First-principles data

rev-vdW-DF2 gives ScBN<sub>2</sub> in Pmm2 a mass per unit volume of 3.407 g cm⁻³, an average nearest-neighbor distance of 1.618 angstrom, a cell length a of 2.769 angstrom, a lattice parameter b of 5.118 angstrom, a unit-cell parameter c of 5.762 angstrom and a mean distance between the scandium site and the 3 closest atoms of 2.034 angstrom. PBEsol gives HfSiO<sub>4</sub> in C2 a mass per unit volume of 3.745 g cm⁻³, an average nearest-neighbor distance of 1.749 angstrom, a cell length a of 9.185 angstrom and a mean distance between the hafnium site and the 4 closest atoms of 1.934 angstrom. Measurements on HfSiO4 (hafnon, zircon type, I41/amd) find a density of 7 g/cm³.